Computed values

Crystal & System & Theory & Remark & Isotropic ²⁹Si hyperfine coupling a [MHz] & Axial ²⁹Si hyperfine coupling b (A∥ = a + 2b) [MHz] \\
\hline
alpha-quartz SiO2 & carbon–nitrogen complex (C_{O}–N_{O}), charge 0, spin 1/2, about C1 symmetry, nucleus: Si with 3 O at 1.62 to 1.64 Å and 1 C at 1.86 Å, 1.86 Å from the atom with the most spin & DD-PBE0 on HSE06 geometries & the isotropic part lacks core polarization & 51.3 & -1.74 \\